Simulation summary

GGA-PBE predicts that Sc2In2AlGaN6 in Pmm2 (SL with (m, n) = (1, 1)) has an average distance from Ga to its 6 nearest neighbors of 2.199 Å.